At the PBEsol level, the (11-20) surface of CoCu (P-6m2) (4.9 Å film) shows a mean distance to the nearest neighbour of 2.350 Å, a distance between the film's outermost nuclei of 3.639 Å and a shortest distance between two atoms of 2.300 Å.
At the PBEsol level, the (0 1 0) monoclinic Al6TaTi surface (No. 12) (9.5 Å thick) shows a mean distance to the nearest neighbour of 2.690 Å, a distance between the film's outermost nuclei of 7.758 Å and a shortest distance between two atoms of 2.648 Å.
According to PBEsol, the (11-20) rhombohedral Ge2SbV surface (No. 160) (3.6 Å thick) has a mean distance to the nearest neighbour of 2.414 Å, a distance between the film's outermost nuclei of 2.876 Å and a shortest distance between two atoms of 2.322 Å.
According to PBEsol, the (11-20) surface of ScAlP2 (P3m1) (6.0 Å film) has a mean distance to the nearest neighbour of 2.377 Å, a distance between the film's outermost nuclei of 4.409 Å and a shortest distance between two atoms of 2.302 Å.
According to PBE, the (10-10) wurtzite mercury sulfide surface (3.7 Å thick) has a mean distance to the nearest neighbour of 2.495 Å, a distance between the film's outermost nuclei of 1.721 Å and a shortest distance between two atoms of 2.495 Å.
According to rev-vdW-DF2, a sheet of MoSn2S6 (R-3) (1 layer) (remark: doubtful: the cell's symmetry or starting geometry may have kept it from a lower structure) has a mean distance to the nearest neighbour of 2.466 Å and a height between the outermost atoms of 2.825 Å.
According to r²SCAN, the (1 1 1) cubic cesium platinum iodide surface (No. 225) (6.5 Å thick) has a mean distance to the nearest neighbour of 2.977 Å, a distance between the film's outermost nuclei of 3.137 Å and a shortest distance between two atoms of 2.702 Å.
At the PBE level, the (0 1 0) orthorhombic O8PbSn3 surface (No. 65) (6.9 Å thick) shows a mean distance to the nearest neighbour of 2.052 Å, a distance between the film's outermost nuclei of 6.465 Å and a shortest distance between two atoms of 2.005 Å.
At the PBEsol level, the (11-20) trigonal Al2As3Ga surface (No. 156) (8.0 Å thick) shows a mean distance to the nearest neighbour of 2.434 Å, a distance between the film's outermost nuclei of 6.529 Å and a shortest distance between two atoms of 2.421 Å.
According to PBEsol, the (110) surface of zinc-blende FeN (F-43m) (16.2 Å film) (remark: doubtful) has a mean distance to the nearest neighbour of 1.784 Å, a distance between the film's outermost nuclei of 14.88 Å and a shortest distance between two atoms of 1.727 Å.
According to PBE, the (11-20) trigonal AlGaInN3 surface (No. 156) (9.9 Å thick) has a mean distance to the nearest neighbour of 1.929 Å, a distance between the film's outermost nuclei of 8.829 Å and a shortest distance between two atoms of 1.818 Å.
According to PBEsol, the (1 1 0) half-Heusler GePtTi surface (No. 216) (4.2 Å thick) has a mean distance to the nearest neighbour of 2.452 Å, a distance between the film's outermost nuclei of 2.259 Å and a shortest distance between two atoms of 2.392 Å.
According to PBE, the (11-20) rhombohedral ordered InP0.5Sb0.5 surface (No. 166) (4.0 Å thick) has a mean distance to the nearest neighbour of 2.637 Å, a distance between the film's outermost nuclei of 2.863 Å and a shortest distance between two atoms of 2.567 Å.
At the r²SCAN level, the (10-11) ilmenite cadmium titanate surface (No. 148) (8.7 Å thick) shows a mean distance to the nearest neighbour of 1.917 Å, a distance between the film's outermost nuclei of 8.108 Å and a shortest distance between two atoms of 1.766 Å.
At the PBEsol level, a thin (0001)-oriented layer of bismuth (t ≈ 8 Å, outermost Bi atoms replaced with In) shows a mean distance to the nearest neighbour of 2.938 Å, a height between the outermost atoms of 4.941 Å and a distance from a replaced site to the nearest atom of the rest of the film of 2.938 Å.
According to PBEsol, the (0001) hexagonal Ir3Pt surface (No. 194) (9.0 Å thick) has a mean distance to the nearest neighbour of 2.699 Å, a distance between the film's outermost nuclei of 6.744 Å and a shortest distance between two atoms of 2.686 Å.
At the PBEsol level, the (001) surface of InScO3 (C2/m) (6.6 Å film) shows a mean distance to the nearest neighbour of 2.094 Å, a distance between the film's outermost nuclei of 4.372 Å and a shortest distance between two atoms of 2.043 Å.
At the PBEsol level, a thin (110)-oriented layer of cobalt disilicide (t ≈ 9 Å, outermost Si atoms replaced with W) shows a mean distance to the nearest neighbour of 2.305 Å, a height between the outermost atoms of 7.997 Å and a distance from a replaced site to the nearest atom of the rest of the film of 2.362 Å.
At the PBE level, the (1 1 0) L21 InMnNi2 surface (4.3 Å thick) shows a mean distance to the nearest neighbour of 2.508 Å, a distance between the film's outermost nuclei of 2.820 Å and a shortest distance between two atoms of 2.451 Å.
At the PBEsol level, the (1 0 0) orthorhombic ordered In0.5Ga0.5S0.5Te0.5 surface (No. 31) (4.1 Å thick) shows a mean distance to the nearest neighbour of 2.568 Å, a distance between the film's outermost nuclei of 3.213 Å and a shortest distance between two atoms of 2.491 Å.
At the PBEsol level, the (110) surface of Ru2FePb (Fm-3m) (6.6 Å film) shows a mean distance to the nearest neighbour of 2.585 Å, a distance between the film's outermost nuclei of 5.304 Å and a shortest distance between two atoms of 2.506 Å.
At the PBEsol level, the (11-20) rhombohedral ordered In0.2Ga0.8As0.8Sb0.2 surface (No. 160) (6.2 Å thick) shows a mean distance to the nearest neighbour of 2.485 Å, a distance between the film's outermost nuclei of 4.926 Å and a shortest distance between two atoms of 2.425 Å.
At the PBEsol level, the (100) surface of Co2NiSi6 (I4/mmm) (3.8 Å film) shows a mean distance to the nearest neighbour of 2.274 Å, a distance between the film's outermost nuclei of 2.058 Å and a shortest distance between two atoms of 2.253 Å.
At the LDA level, the (0001) rhombohedral titanium(III) oxide surface (No. 167) (6.9 Å thick) shows a mean distance to the nearest neighbour of 1.894 Å, a distance between the film's outermost nuclei of 5.563 Å and a shortest distance between two atoms of 1.806 Å.